When TaLi2O3 (Immm) is calculated with r²SCAN+rVV10, the formation energy is -2.61 eV/atom.